Computed values

gas-phase reaction WCl5 + Si(NH2)(OSiH3)3 → W(NH2)Cl4 + SiCl(OSiH3)3, second reactant: a molecular model of an amino group on oxide; surface modeled: silicon oxynitride
functional: ωB97M-V//ωB97X-D3(BJ)
remark: not checked against measurements; strong spin-orbit coupling is left out
Gibbs energy of reaction at 400 °C and 1 bar: -53.9 kJ/mol